Calculated properties

Mg2NbPd3 (P4/mmm) was studied in DFT (r2SCAN), where its formation energy per atom equals -0.56 eV per atom.